Computed values

compound & symmetry & case & method & remark & result \\
\hline
TiN & #225 & $\mathrm{Ir_{i}}$ center & DFT-r2SCAN & not checked against measurements & dissolution energy of Ir, referenced to bulk Ir 10.85 eV \\
Sn_Ti substitutional defect in amorphous Ti$_{38}$B$_{25}$N$_{37}$ & - & averaged over sites & DFT-r2SCAN & not checked against measurements; a learned potential made the glass; some hops don't start from their lowest state; some hops differ from the host atom's; sites were chosen for an easy hop of the host's atom & E$_b$(solute–V_Ti), neighbouring pair, positive for attraction 0.29 eV; ΔE$_a$ vs Ti self-diffusion, vacancy hop (barrier difference − binding) -1.25 eV \\
a-In–Ga–Zn–O with cation ratio In:Ga:Zn = 2:3:1 & - & Ga atom (bonded to 4 O at 1.83 to 1.89 Å) (the lower in coupling of 2 such), defect-free, melt-quenched sample 7 & HSE06 on r2SCAN geometries & such values missed their lab check; a learned potential made the glass & ⁷¹Ga QCC (C_Q) 17.1 MHz \\
wurtzite AlN & P63mc & Si on Al's site next to a vacancy of Al, charge 0, spin 1, about C1 symmetry, nucleus: Al with 4 N at 1.87 to 1.89 Å, 3.79 Å from the atom with the most spin, mean of 2 alike & r2SCAN on HSE06 geometries & the isotropic part lacks core polarization & isotropic component of the aluminum-27 hyperfine interaction -13.9 MHz; ²⁷Al dipolar hyperfine coupling b (A$_∥$ = a$_{iso}$ + 2b) 0.43 MHz \\
α-cristobalite SiO2(101) with 4.9 single silanols per nm² & - & O atom (in C3H9O4Si; bonded to O and Si; accepting an H bond from O) of the adsorbed product of the step O-SiHMe(OEt)* + O3 → O-SiMe(OEt)(OOOH)* (earlier: SiHMe(OEt)2 binds at O-H and loses OEt as EtOH), coverage 0.61 per nm² & r2SCAN+rVV10 & the product may have lower forms & bond distance R(O–O) 1.48 Å; oxygen–silicon bond length 1.68 Å; H-bond distance as acceptor, measured to the H on the donor O 1.76 Å; height z (z = 0 at the top heavy atom of the adsorbate-free surface) 1.4 Å \\
non-crystalline InGaZnO$_4$ carrying 6.9 OH per nm² of surface & - & O atom (in Cl2HHfO; bonded to H and Hf, and to Ga of the surface; donating an H bond to O) of the adsorbed product of the step O-HfCl3* + H2O → O-HfCl2(OH)* + HCl (earlier: HfCl4 binds at O-H and loses Cl as HCl), surface concentration Γ = 0.86 nm⁻² & r2SCAN ΔSCF on r2SCAN+rVV10 geometries & its lab check passed, but had no case like this; one small patch, and a learned potential made the glass; the surface is metastable, as it has a lower form; the product may have lower forms & O 1s core-level binding energy (CLBE, from the surface's pre-adsorption vacuum level, aligned to one measured peak) 535.88 eV; ΔBE(O 1s) vs. the substrate peak 1.34 eV; O 1s initial-state shift vs. the substrate line 0.13 eV; O 1s final-state shift vs. the substrate line 1.21 eV \\
an extra Ti atom in amorphous AlN & - & charge +3, Fermi level at mid-gap, mean over cells' lowest sites & r2SCAN+rVV10 on r2SCAN geometries & not checked against measurements; a learned potential made the glass; charge or spin leaves the guest in some cells & E$_{sol}$ (ref. bulk Ti) 0.95 eV; E$_{sol}$ (ref. free Ti atom) -3.92 eV \\
MoCp(CO)2(NO) adsorbed on Mo(321) precovered with 6.6 CO per nm² & - & 1.67 nm² cell & rev-vdW-DF2 & - & maximum C-O bond length within the adsorbate 1.40 Å; d(Mo–N) in the adsorbate 2.07 Å; d(N–O) in the adsorbate 1.40 Å \\